compound & space group & system & functional & result \\
\hline
LiCrV4O12 & C2/c & - & r2SCAN+U & OER overpotential 0.47 V; ΔG(OH* → O*) 1.21 eV; OH adsorption free energy 1.20 eV \\
gallium chromium molybdenum oxide (GaCrMo2O8) & Immm, No. 71 & u: Mo 1.7 & r2SCAN+U with 1.7 eV on Mo & OER overpotential 0.45 V; ΔG(OH* → O*) 1.68 eV; OH adsorption free energy 0.64 eV \\
wolframite-type MnMoO4 & - & u: Mn 0 & r2SCAN+U with 0 eV on Mn & OER overpotential 0.52 V; ΔG(OH* → O*) 1.75 eV; OH adsorption free energy 0.83 eV \\
Ba6Cm2Mo3O18 & R-3, No. 148 & - & r2SCAN+U & OER overpotential 0.84 V; ΔG(OH* → O*) 2.07 eV; OH adsorption free energy 1.50 eV; distance of the descriptor ΔG(*O) − ΔG(*OH) from 1.6 eV 0.47 eV \\
monoclinic Na2CoSiO4 & - & - & r2SCAN+U & OER overpotential 0.90 V; ΔG(OH* → O*) 2.13 eV; OH adsorption free energy 0.42 eV; distance of the descriptor ΔG(*O) − ΔG(*OH) from 1.6 eV 0.53 eV \\
inverse spinel NiMn2O4 & P4122, No. 91 & - & r2SCAN+U & OER overpotential 0.86 V; ΔG(OH* → O*) 2.09 eV; OH adsorption free energy 1.08 eV \\
La2CoSnO6 & P21/c & - & r2SCAN+U & OER overpotential 0.50 V; ΔG(OH* → O*) 1.73 eV; OH adsorption free energy 0.66 eV; distance of the descriptor ΔG(*O) − ΔG(*OH) from 1.6 eV 0.13 eV \\
Sr2CoUO6 & P21/c & u: Co 3.3 & r2SCAN+U with 3.3 eV on Co & OER overpotential 0.68 V; ΔG(OH* → O*) 1.91 eV; OH adsorption free energy 0.66 eV \\